Simulation summary

formula & symmetry & system & theory & remark & result & expt. \\
\hline
beta-Sr2SiO4 & P21/c, #14 & n-type carriers & HSE06+SOC & - & Seebeck coefficient S at T = 900 K and doping concentration 1e+18 cm⁻³ -528 μV K⁻¹; Seebeck coefficient S at T = 900 K and doping concentration 1e+19 cm⁻³ -331 μV K⁻¹; Seebeck coefficient S at T = 900 K and doping concentration 1e+20 cm⁻³ -151 μV K⁻¹ & - \\
rhombohedral double perovskite TaBiBa2O6 & - & n-type carriers & HSE06+SOC & - & Seebeck coefficient S at T = 900 K and doping concentration 1e+18 cm⁻³ -686 μV K⁻¹; Seebeck coefficient S at T = 900 K and doping concentration 1e+19 cm⁻³ -489 μV K⁻¹; Seebeck coefficient S at T = 900 K and doping concentration 1e+20 cm⁻³ -295 μV K⁻¹; Seebeck coefficient S at T = 900 K and doping concentration 1e+21 cm⁻³ -129 μV K⁻¹ & - \\
calcite-type VBO3 & R-3c, #167 & - & r2SCAN+U & - & mean force-constant self-term for V 315 N/m; mean force-constant self-term for B 595 N/m; mean force-constant self-term for O 343 N/m & - \\
tetragonal Mg2SrBaF8 & I-4, #82 & - & r2SCAN & - & low-frequency dielectric constant 9.9 & - \\
monoclinic FeSbO2F2 & C2/c, #15 & - & r2SCAN+U & - & mean force-constant self-term for Fe 272 N/m; mean force-constant self-term for Sb 279 N/m; mean force-constant self-term for O 203 N/m; mean force-constant self-term for F 109 N/m & - \\
tetragonal Al2CuAgSe4 & I-42m, #121 & - & r2SCAN & - & C11 86.8 GPa; C12 59.8 GPa; C13 55.0 GPa; C33 86.3 GPa; C44 29.0 GPa; C66 36.4 GPa & - \\
cubic In6PtSi2O9 & Fm-3m, #225 & n-type carriers & r2SCAN+SOC & - & (S²σ/τ)_max at T = 300 K 8.0 ×10¹⁰ W/(m K² s); (S²σ/τ)_max at T = 600 K 22 ×10¹⁰ W/(m K² s); (S²σ/τ)_max at T = 900 K 37 ×10¹⁰ W/(m K² s) & - \\
rhombohedral NbLi7O6 & R3, #146 & p-type transport & HSE06+SOC & - & Seebeck coefficient S at T = 300 K and doping concentration 1e+18 cm⁻³ 596 μV K⁻¹; Seebeck coefficient S at T = 300 K and doping concentration 1e+19 cm⁻³ 399 μV K⁻¹; Seebeck coefficient S at T = 300 K and doping concentration 1e+20 cm⁻³ 211 μV K⁻¹; Seebeck coefficient S at T = 300 K and doping concentration 1e+21 cm⁻³ 91 μV K⁻¹ & - \\
rock-salt LiBr & - & - & r2SCAN & - & position of the strongest infrared absorption band 158 1/cm; IR intensity of the most intense mode 683 km/mol; total intensity of the IR-active modes 683 km/mol; highest LO frequency of the IR-active modes 335 1/cm & zone-centre LO phonon = 325 cm⁻¹ (NaCl type, infrared reflectivity oscillator fit) \\
monoclinic CH8BeF4LiNO & P21/c, #14 & - & r2SCAN+rVV10 & - & Li-projected ⟨ω_ph⟩ 458 1/cm; Be-projected ⟨ω_ph⟩ 722 1/cm; C-projected ⟨ω_ph⟩ 702 1/cm; O-projected ⟨ω_ph⟩ 343 1/cm; N-projected ⟨ω_ph⟩ 703 1/cm; H-projected ⟨ω_ph⟩ 1729 1/cm & - \\
orthorhombic GaLaOSe2 & Pca21, #29 & p-type transport & HSE06+SOC & - & Seebeck coefficient S at T = 300 K and doping concentration 1e+18 cm⁻³ 428 μV K⁻¹; Seebeck coefficient S at T = 300 K and doping concentration 1e+19 cm⁻³ 238 μV K⁻¹; Seebeck coefficient S at T = 300 K and doping concentration 1e+20 cm⁻³ 92 μV K⁻¹; Seebeck coefficient S at T = 300 K and doping concentration 1e+21 cm⁻³ 46 μV K⁻¹ & - \\
orthorhombic La4Se5S & Immm, #71 & - & r2SCAN+rVV10 & has imaginary modes & largest imaginary phonon frequency -19 1/cm; phonon cutoff frequency 263 1/cm; highest zone-center longitudinal optical phonon frequency 259 1/cm & - \\